Calculated properties

When Au substituting for La in rhombohedral perovskite lanthanum aluminum oxide (under the most favourable growth conditions for the dopant, Δμ_Au = 0 eV and Δμ_La = -8.14 eV relative to the elemental phases) is calculated with r2SCAN with HSE06 band edges (remark: not checked against measurements), the defect formation energy of the +2 charge state for EF at the valence band edge is 2.87 eV, the defect formation energy of the -1 charge state for EF at the valence band edge is 5.52 eV, the defect formation energy of the -2 charge state for EF at the valence band edge is 7.26 eV, the defect formation energy of the -3 charge state for EF at the valence band edge is 12.15 eV and the defect formation energy at mid-gap is 1.94 eV.
When non-polar orthorhombic (Pbcn) Hf0.5Zr0.5O2 with Y on 6.25% of the cation sites and Ta on 6.25% of the cation sites (clamped to the polar phase's (001) plane at -2% biaxial strain, in its own lowest orientation, one quasi-random Hf14Zr14Y2Ta2O64 cell) is calculated with r2SCAN meta-GGA (remark: not checked against measurements), the shortest edge length of the pseudo-cubic unit cell is 4.960 Å, the intermediate-length cell edge in the pseudocubic setting is 5.167 Å and the longest pseudocubic lattice constant is 5.760 Å.
When the reaction SiH2Cl2* → SiH2Cl* + Cl* on Si-terminated CoSi2(111) precovered with 2.7 Me-amd per nm² (1.49 nm² cell, Me-amd: N,N'-dimethylacetamidinate) is calculated with RPBE//rev-vdW-DF2 (remark: the layer has a lower arrangement that the search missed; the barrier may be too low, as DFT didn't follow the whole path; any barrier to entering the layer is left out), the transition-state energy relative to the gas-phase reactant is 0.82 eV.
When Au migration by the vacancy mechanism in Ti2AlN (P63/mmc) (on Al's site, paired with a vacancy of Al) is calculated with PBEsol on r2SCAN geometries (remark: not checked against measurements; activation energies built on it missed their lab check), the activation energy for migration within the (001) plane is 0.80 eV and the E_saddle,max (solute hops) − E_min (solute–vacancy pair) is 0.67 eV.
When the reaction TiCpCl3* → TiCpCl2* + Cl* on Al-terminated γ-TiAl(110) precovered with 5.8 C2H5 per nm² (periodic surface cell of 1.37 square nanometres) is calculated with rev-vdW-DF2 (remark: this method missed its lab check on clean surfaces' barriers; the surface itself rearranges; the layer rearranges into a higher form than its reference, and a lower one may exist; may include a further rebuilding of the surface; a lower path, on which other bonds change too, may exist; it binds differently on the clean surface; the clean surface's value is doubtful), the ETS(covered) − ETS(clean), both relative to the gas phase is 1.92 eV.
We ran r2SCAN+rVV10//rev-vdW-DF2 on the reaction 2 Ni(iPr-amd)2(g) + SiHCl3(g) + 7 H2(g) → Ni2Si(s) + 4 CH3CH(CH3)NCHCH3(g) + 6 C2H4(g) + 3 HCl(g) + 4 NH3(g) (iPr-amd: N,N'-diisopropylacetamidinate) (remark: this method missed its lab check, putting depositions too far uphill) and found that its reaction energy (electronic) is 3.27 eV, its thermodynamic driving force as ΔG of reaction at 200 °C, each gas at 1 bar is -3.05 eV, its thermodynamic driving force as ΔG of reaction at 300 °C, each gas at 1 bar is -4.41 eV and its thermodynamic driving force as ΔG of reaction at 400 °C, each gas at 1 bar is -5.74 eV.
We ran r2SCAN meta-GGA on an unsupported nanowire of diameter 0.66 nm with its axis along [2-1-10], made of trigonal Ni2Al3 (P-3m1) (10 atoms/cell, cell formula Al6Ni4, 300 K, I ∥ wire axis) (remark: not checked against measurements) and found that its ballistic conductance is 4.57 G₀, its specific ballistic conductance Gb/A is 1.05 ×10¹⁵ S/m², its ballistic conductance per unit area relative to bulk is 1.84 and its σ/σ_bulk in the constant relaxation time approximation with τ = τ_bulk is 1.16.
When the etch step (*O)3SiF + FNO(g) → (*O)2SiF2 + *ONO (FNO breaking the Si-O back bond) on amorphous SiO2 slab carrying 4.1 F atoms per nm² of surface (at the Si atom initially bonded to one F (1.56 Å) and three O (1.61, 1.62, 1.64 Å), 1.64 Å bond cleaved, 1.45 nm² surface cell) is calculated with r2SCAN+rVV10 (remark: one edge is a state of the slab's back; one patch of a glass that a learned potential made; one site of one small amorphous model; the surface is metastable, as it has a lower form), the pre-reaction highest occupied energy level of the slab with respect to vacuum is -8.84 eV and the LUMO level of the slab before the etch step (E_vac = 0) is -2.35 eV.
When the aqueous cleavage of the Si-Si bond of SiH(SiH3)2-SiH3 (a cluster model of silicon) by HF2⁻ (6 further explicit waters, etchant at 1 mol/L, associative path) is calculated with r2SCAN-D4/SMD//B3LYP-D4 (remark: this method missed its lab check; the change with temperature is unreliable; rough, as its top isn't a saddle), the log10 of the Eyring rate constant per bond (s⁻¹) at 80 °C and 1 M etchant is -8.6.
We ran r2SCAN meta-GGA on a Zn atom (bonded to 5 O; to 4 O without the defect; 2.42 Å from the defect) at interstitial H (charge +1; as a hydroxyl; nearest metals Zn at 2.4 Å, In at 2.6 Å, In at 2.8 Å, In at 2.8 Å and In at 3.4 Å) in amorphous InZnO_x (In/Zn = 2/1) (remark: such values missed their lab check; a learned potential made the glass; includes a lasting rearrangement of the glass) and found that its C_Q(⁶⁷Zn) is 18.4 MHz and its quadrupole asymmetry parameter η is 0.24.
We ran HSE06 on r2SCAN geometries on an O atom (bonded to 2 In and 1 Ga at 1.87 to 2.13 Å) in amorphous InGaO_x (In/Ga = 1/1) (sample 7, generated by quenching, no defect introduced) (remark: such values missed their lab check; a learned potential made the glass) and found that its C_Q(¹⁷O) is 4.56 MHz.
We ran rev-vdW-DF2 on the reaction RhCl(PF3)2* → RhCl(PF3)* + PF3* on Rh(111) precovered with 7.6 CO per nm² (1.57 nm² cell) (remark: the barrier may be too high, as the path starts above the reactants' lowest state; an earlier saddle may be higher) and found that its stretched Rh-F bond length in the TS geometry (bond breaking) is 2.67 Å, its absolute value of the transition-state imaginary frequency, frozen slab is 51 1/cm, its net adsorbate charge at the transition state from Bader analysis is 0.04 e and its change in forward activation energy on including zero-point energy is -0.02 eV.
When an O atom (neighbours Ga at 1.85 Å (which has 4 O), Ga at 1.85 Å (4 O), Zn at 2.21 Å (4 O), Zn at 2.36 Å (5 O)) in amorphous Ga-Zn oxide (Ga:Zn = 1:1) (defect-free, quenched sample 4, 1 eV broadening, energy scale calibrated to ZnO's measured peak) is calculated with LAK with a full core hole on r2SCAN geometries (remark: not checked against measurements; a learned potential made the glass), the O K-edge absorption cross section at the 1st of 6 peaks is 0.90 Mb, the O K-edge XANES peak height (absolute cross section, 2nd of 6 peaks) is 0.91 Mb, the oxygen K-edge X-ray absorption cross section at peak 3 of 6 is 0.88 Mb, the O K-edge XAS intensity at the top of peak 4 of 6 (as a cross section) is 0.87 Mb, the O K-edge XAS intensity at the top of peak 5 of 6 (as a cross section) is 0.61 Mb and the O K-edge XAS intensity at the top of peak 6 of 6 (as a cross section) is 0.40 Mb.
When an excess La atom in non-crystalline Ta50N32O18 (geometry-optimized from the largest cavities, site average) is calculated with r2SCAN meta-GGA (remark: a learned potential made the glass), the net Bader charge on La at the saddle point of the lowest-barrier jump is 1.90 e, the volume assigned to lanthanum by Bader partitioning at the transition state of the lowest-activation-energy hop is 19.0 Å^3, the atomic magnetic moment of La at the saddle of the minimum-barrier hop is 0 Bohr magnetons and the first-neighbor distance of La at the saddle of the hop with the lowest activation energy is 2.21 Å.
We ran PBEsol ΔSCF on r2SCAN geometries on the complex formed by B substituting for Al and Ge substituting for Al in w-aluminium nitride (charge -1, atom: B with 3 N at 1.39 to 1.57 Å, part of the defect) (remark: such values missed their lab check, which had only other elements) and found that its B 1s BE shift referenced to the boron-on-aluminum defect with charge 0 is -2.06 eV.
We ran ωB97M-V//ωB97X-D3(BJ) on the gas-phase dissociation Mg(iPr)2 → Mg(iPr) + iPr (remark: not checked against measurements) and found that its dissociation energy at 0 K is 2.10 eV.
When the complex formed by N substituting for O and Ti substituting for In in c-indium sesquioxide (charge +2, on the In site with 6 O at 2.13 to 2.23 Å, atom: O with 1 N at 1.51 Å, 1 Ti at 1.99 Å and 2 In at 2.46 to 2.48 Å, 1.5 Å from the defect) is calculated with r2SCAN ΔSCF (remark: such values missed their lab check), the O 1s core-level shift relative to the perfect crystal is 2.55 eV, the initial-state contribution to the O 1s core-level shift relative to the perfect crystal is 2.59 eV and the core-hole screening component of the oxygen 1s XPS chemical shift vs. the defect-free crystal is -0.04 eV.
When Be diffusion by exchange with a vacancy in cubic aluminium (Fm-3m) (replacing aluminum, with an aluminum-site vacancy as its partner) is calculated with PBEsol on r2SCAN geometries (remark: the same calculation in r2SCAN missed its lab check on differences between solutes), the activation energy of diffusion with equilibrium vacancies is 1.23 eV and the activation energy for diffusion with a frozen-in vacancy concentration is 0.54 eV.
We ran r2SCAN+rVV10//rev-vdW-DF2 on AlH(CH3)I on the (101) face of Al/Cu-terminated θ-CuAl2 (remark: the same calculation in rev-vdW-DF2 missed its lab check) and found that its surface binding energy of the adsorbate, Eb (negative if bound) is -1.95 eV and its formation energy w.r.t. Al(s) + CH4(g) + HI(g) + H2(g) is -1.78 eV.
We ran HSE06 hybrid DFT on Fe substituting for Y in cubic yttrium(III) oxide (charge -2, spin 3/2, on the Y site with 6 O at a mean 2.28 Å, about C1 symmetry, nucleus: Y with 6 O at 2.25 to 2.36 Å, 3.2 Å from the atom with the most spin, mean of 2 alike) (remark: hardly checked against measurements for such a metal; the isotropic part lacks core polarization) and found that its ⁸⁹Y hyperfine A-tensor eigenvalue of smallest magnitude is 5.09 MHz, its intermediate-magnitude principal value of the ⁸⁹Y hyperfine tensor is 5.18 MHz and its ⁸⁹Y principal hyperfine coupling constant (largest in magnitude) is 6.93 MHz.
When ZrHCp2Cl adsorbed on Al-terminated D023-ZrAl3(110) is calculated with rev-vdW-DF2 (remark: this method missed its lab check; some starts fell apart, so it may be short-lived), the formation energy w.r.t. Zr(s) + CH4(g) + HCl(g) + H2(g) is 6.36 eV.
When the dissociation of adsorbed CH3CH2I to adsorbed C2H5 and I on Ru(0001) with 2.5 preadsorbed acetylacetonate ligands per nm² (1.59 nm² cell, acac: acetylacetonate) is calculated with r2SCAN+rVV10//rev-vdW-DF2 (remark: the same calculation in rev-vdW-DF2 missed its lab check on clean surfaces' barriers; any barrier to entering the layer is left out), the transition-state energy relative to the gas-phase reactant is -1.48 eV.
When bulk InSb (F-43m) in which 3.12% of the indium sites are occupied by mercury (impurity density 4.5×10²⁰ cm⁻³) (periodic dopant array, charge state q = 0, cell fixed to the undoped r2SCAN+rVV10 lattice, no SOC) is calculated with HSE06 on r2SCAN geometries (remark: this method missed its lab check), the calculated doped-minus-undoped band gap difference using the host-like band edges is -0.064 eV.
When thermal ALD of Ni on Ni(111) using Ni(CH2CHCH2)2 and H2O2 (doses: 10 Pa for 2 s then 100 Pa for 10 s, with 5 s purges) is calculated with a mean-field microkinetic model on r2SCAN+rVV10//rev-vdW-DF2 (worse than guessing on published processes) (remark: this model missed its lab check; the model has no sink for the precursor's carbon, so any that stays limits growth), the minimum ALD-window substrate temperature (50–400 °C scanned) is 275 °C.